First-principles data

Ag2MnSeO6 [R3, No. 146]
functional: DFT-PBEsol
largest spin moment on one atom: 2.595 μB

ZnSnAsP [I2_12_12_1, No. 24]
functional: DFT-HSE06
calculated band gap: 1.18 eV

MnIn2SnO6 [R3], -1.5% biaxial strain in the (10-10) plane
functional: PBEsol+DMFT
largest lasting moment of a d shell in the paramagnet: 4.842 μB
largest instantaneous moment of a d shell: 4.857 μB

SrPbBi2 [P4/mmm, No. 123], on the lattice of SrGaBi2
functional: DFT-r2SCAN
mean distance to the nearest neighbour: 3.465 Å
mean distance from the Pb site to its 12 nearest neighbours: 3.478 Å

In2Al4As5Sb [P3m1, No. 156]
functional: DFT-PBEsol
elastic Debye temperature: 298.9 K

AuCu2GaS4 [I-42m, No. 121], +1% biaxial strain in the (001) plane
functional: AM05
calculated band gap: 0.00 eV

Au3Cu [Pmmn, No. 59]
functional: r2SCAN+SOC
remark: doubtful: it includes the strain energy of another functional's geometry
energy of formation: -0.02 eV per atom
observed: Au3Cu (phase not stated): formation enthalpy = -16.1 kJ/mol (298 K)

PtCuSn6 [R-3, No. 148]
functional: DFT-r2SCAN
remark: without LO-TO splitting
top optical phonon: 190 cm⁻¹

Hf4Si2GeZn [P-6m2, No. 187]
functional: PET-MAD-S 1.6 (machine-learned potential)
energy of formation: -0.41 eV per atom

BaCaGeS4 [P2_1/m, No. 11]
functional: DFT-r2SCAN
shortest distance from Ca to its first shell of neighbours: 2.850 Å
longest distance from Ca to its first shell of neighbours: 2.988 Å

2H-copper aluminum oxide [P6_3/mmc, No. 194], +1.5% biaxial strain in the (10-10) plane
functional: r2SCAN+D4
mean electron mass: 0.68 electron masses

WFeIr2 [P4/mmm, No. 123], on the lattice of NbFeIr2
functional: DFT-HSE06
remark: doubtful
shear modulus (Hill average): 139.5 GPa
Young's modulus (Hill average): 354.1 GPa
elastic constant C11: 366.0 GPa
elastic constant C12: 166.0 GPa
elastic constant C13: 202.0 GPa
elastic constant C33: 459.4 GPa

Ti3Ni2Zn [P4/mmm, No. 123], +2.25% shear strain between [001] and [110]
functional: mBEEF
density of states within about 0.2 eV of the Fermi level: 1.241 states/eV per atom

Nb4Mo2C3 [P3m1, No. 156]
functional: PET-OMat-S (machine-learned potential)
elastic constant C44: 74.12 GPa
Poisson's ratio (Hill average): 0.310
longitudinal speed of sound in a polycrystal: 6.652 km/s
transverse speed of sound in a polycrystal: 3.491 km/s
elastic Debye temperature: 485.9 K

Zr3Rh2PdAlIn2 [Amm2], +2% biaxial strain in the (001) plane, other dimensions held
functional: rev-vdW-DF2
density of states within about 0.2 eV of the Fermi level: 0.559 states/eV per atom

Nb4Ru4CN3 [Amm2]
functional: DFT-PBEsol
volume: 11.8 Å³ per atom

Ir5Sn2 [P4/mmm, No. 123]
functional: DFT-HSE06
calculated band gap: 0.00 eV

CdNiC2O6 [R-3, No. 148]
functional: SevenNet-0 (machine-learned potential)
elastic constant C44: 29.98 GPa
Poisson's ratio (Hill average): 0.342
longitudinal speed of sound in a polycrystal: 5.680 km/s
transverse speed of sound in a polycrystal: 2.786 km/s
elastic Debye temperature: 424.4 K

MgCuS2 [P3m1, No. 156]
functional: DFT (LDA)
lowest optical phonon at the zone centre (negative if imaginary): 59.49 cm⁻¹

C14H8Se2 [P2_1/c, No. 14]
functional: DD-r2SCANH
calculated band gap: 4.21 eV

W4PtGaS8 [F-43m, No. 216]
functional: DFT-HSE06
remark: doubtful: the average over energy may be far from the value at the Fermi level itself, and can even change the other way
density of states within about 0.4 eV of the Fermi level: 0.397 states/eV per atom

Cs2NiTeO6 [P-3m1, No. 164], on the lattice of Cs2PdTeO6
functional: DFT-r2SCAN
calculated smallest direct gap: 1.630 eV

BaSrNiSbO6 [F-43m, No. 216], +2% biaxial strain in the (001) plane
functional: DFT-PBEsol
energy relative to the unstrained cell: 8.255 meV/atom
mean in-plane stress, positive in tension: 5.429 GPa

Cd2MgSe3 [Immm, No. 71]
functional: M08-SO
calculated band gap: 2.89 eV